Calculated properties

Within DFT-HSE06, ClInO [P4/nmm] is found to have a calculated band gap of 1.4 eV.
FLi₁₃O₁₆Ta₄ [I4/m] was studied in DFT-HSE06, where its calculated least direct gap equals 5.06 eV.